Calculated properties

[r2SCAN] PtGeSe [Pca21]: modulus of rigidity (G) = 77 GPa, E-modulus = 194 GPa
[r2SCAN] Pt2Ni12Si7 [P-6]: modulus of rigidity (G) = 63 GPa, E-modulus = 173 GPa